{"formula": "orthorhombic Zn3CaO4", "sg": "Amm2, #38", "xc": "r2SCAN shifted to the HSE06 gap", "refractive index at long wavelengths": 1.93, "electronic permittivity": 3.74, "refractive index at 589 nm": 2.00, "birefringence at long wavelengths": 0.037, "birefringence at 589 nm": 0.038, "Abbe number": 14}
{"formula": "monoclinic Ga2SrAs2", "sg": "P2/m, #10", "xc": "r²SCAN", "electrons per atom (filled shells, Ga 4s)": 1.1, "band centre from the valence band top (filled shells, Ga 4s) [eV]": -6.91, "electrons per atom (filled shells, Ga 4p)": 1.9, "electrons per atom (filled shells, As 4s)": 1.5, "band centre from the valence band top (filled shells, As 4s) [eV]": -11.11, "electrons per atom (filled shells, As 4p)": 4.1}
{"formula": "orthorhombic La5SbSe4", "sg": "Immm, #71", "xc": "r2SCAN+rVV10", "states at the Fermi level [per eV per atom]": 0.56}
{"formula": "FrMo3O8", "sg": "P-3m1", "xc": "HSE", "theoretical least direct gap [eV]": 2.40}
{"formula": "orthorhombic Sn2CaTe4", "sg": "Cmcm, #63", "xc": "r2SCAN+rVV10", "resistivity times mean free path along worst axis [×10⁻¹⁶ Ω m²]": 821}
{"formula": "Ce3NiPt2Pb2Sn", "sg": "Amm2", "xc": "r²SCAN", "volume [Å³/atom]": 23}
{"formula": "Zr5Mn", "sg": "C2/m", "xc": "r²SCAN", "resistivity times mean free path along worst axis [×10⁻¹⁶ Ω m²]": 14.7, "spin polarisation of current [%]": -5}
{"formula": "tetragonal Ni2ErB2C", "sg": "I4/mmm, #139", "xc": "r²SCAN", "volume [Å³/atom]": 11}
{"formula": "Sc12Cu5Bi", "sg": "Immm", "xc": "r²SCAN", "field gradient Vzz (Bi) [×10²¹ V/m²]": 9.86, "field gradient's asymmetry (Bi)": 0.79, "quadrupole coupling size (Bi) [MHz]": 101, "highest NQR line (Bi) [MHz]": 15.9}
{"formula": "Ca6Au5Sn", "sg": "Immm", "xc": "r²SCAN", "reflectance (450 nm) [%]": 30, "reflectance (550 nm) [%]": 65, "reflectance (633 nm) [%]": 76, "reflectance (650 nm) [%]": 77}
{"formula": "tetragonal Pd3YSi", "sg": "P4mm, #99", "xc": "r²SCAN", "formation energy [eV/atom]": -0.9}
{"formula": "orthorhombic PtSr2", "sg": "Pnnm, #58", "xc": "r²SCAN", "mean Bader charge (Sr) [e]": 1.17, "mean Bader charge (Pt) [e]": -2.33}
{"formula": "orthorhombic Pr3SbO7", "sg": "Cmcm, #63", "xc": "GW (G₀W₀@r2SCAN)", "remark": "4f levels left out", "theoretical least direct gap [eV]": 5.34, "quasiparticle weight at valence top": 0.77, "quasiparticle weight at conduction bottom": 0.83, "theoretical band gap with spin-orbit coupling [eV]": 5.05, "theoretical least direct gap with spin-orbit coupling [eV]": 5.32}
{"formula": "orthorhombic iron disulphide", "xc": "r²SCAN", "r2SCAN gap without the coupling [eV]": 1.34}
{"formula": "monoclinic SnIn4Zn", "sg": "P21/c, #14", "xc": "r²SCAN", "electrons per atom (filled shells, Zn 3d)": 10, "band centre from the Fermi level (filled shells, Zn 3d) [eV]": -7.76, "electrons per atom (filled shells, In 5s)": 1.3, "band centre from the Fermi level (filled shells, In 5s) [eV]": -4.88, "electrons per atom (filled shells, In 5p)": 1.9, "band centre from the Fermi level (filled shells, In 5p) [eV]": -3.46}
{"formula": "hexagonal GaBaSi", "sg": "P-6m2, #187", "xc": "r²SCAN", "plasma frequency [eV]": 3.49, "rms Fermi velocity [×10⁵ m/s]": 5.58, "resistivity times mean free path [×10⁻¹⁶ Ω m²]": 23.0, "lowest plasma frequency [eV]": 2.24, "highest plasma frequency [eV]": 3.97, "resistivity times mean free path along best axis [×10⁻¹⁶ Ω m²]": 18.0}